First-principles data

Crystal & Symmetry & Case & Method & Remark & Ce–F nearest-neighbour bond length for charge +2 [Å] & Δr(Ce) from the lattice site, q = +2 [Å] & Ce–F nearest-neighbour bond length for charge +1 [Å] & Δr(Ce) from the lattice site, q = +1 [Å] & Ce–F nearest-neighbour bond length for charge 0 [Å] & Δr(Ce) from the lattice site, q = 0 [Å] \\
\hline
rutile magnesium fluoride & P4$_{2}$/mnm & point defect Ce$_{Mg}$ & DFT (r2SCAN) & this charge state isn't settled & 2.14 & 0.23 & 2.23 & 0.03 & 2.26 & 0.05 \\